{"formula": "InAlSe2", "sg": "Cm", "xc": "PBE+D3(BJ)", "formation energy [eV/atom]": -0.53}
{"formula": "CdHgS2", "sg": "P6_3mc", "case": "selenium at the sulfur position (Se(S)) (next to 3 Cd and 1 Hg), 1 in 16", "xc": "SevenNet-0 (machine-learned potential)", "substitution energy [eV]": 0.00}